Calculated properties

- Ce-substituted InGaZnO4 (R3m, 11.1% of the Ga sublattice, 1.4×10²¹ cm⁻³), crystalline, Ga and Zn in distinct layers, ordered neutral dopants, lattice constants fixed at pristine r2SCAN values, SOC neglected: TASK on r²SCAN geometries (remark: not checked against measurements; dopant states pin the Fermi level, so the carrier count is an estimate) mean energy of the second-lowest majority-spin Ce f level in the conduction band (above the valence band edge) 3.94 eV, bottom of the second-lowest majority-spin Ce f level in the conduction band (above the valence band edge) 3.39 eV, top of the second-lowest majority-spin Ce f level in the conduction band (above the valence band edge) 4.27 eV, filling of the second-lowest majority-spin Ce f level in the conduction band 0.0 %, share on Ce of the second-lowest majority-spin Ce f level in the conduction band 93 %
- β-Ga2O3:Ce (C2/m) with [Ce] = 1.6×10²¹ cm⁻³ (4.17% of the Ga sites), neutral dopants periodically arranged on Cs sites with 6-fold oxygen coordination, undoped lattice constants from r2SCAN, SOC omitted: TASK on r²SCAN geometries (remark: not checked against measurements; dopant states pin the Fermi level, so the carrier count is an estimate) mean energy of the second-lowest majority-spin Ce f level in the conduction band (above the valence band edge) 5.54 eV, bottom of the second-lowest majority-spin Ce f level in the conduction band (above the valence band edge) 5.43 eV, top of the second-lowest majority-spin Ce f level in the conduction band (above the valence band edge) 5.57 eV, filling of the second-lowest majority-spin Ce f level in the conduction band 0.0 %, share on Ce of the second-lowest majority-spin Ce f level in the conduction band 87 %